Formula	Space group	Case	Theory	Result
tetragonal ZnMn$_7$N$_2$	P4/mmm	(001) slab	r²SCAN	surface energy 1.34 J/m²
monoclinic Ti$_2$Sc$_2$O$_7$	C2/m	-	r²SCAN	elongation of the equilibrium shape 1.01; flatness of the equilibrium shape 1.08; share of the equilibrium shape on its main form of face 30 %; mean surface energy of the equilibrium shape 1.12 J/m²; formation energy of a 5 nm particle -3.443 eV per atom; sphericity of the equilibrium shape 0.929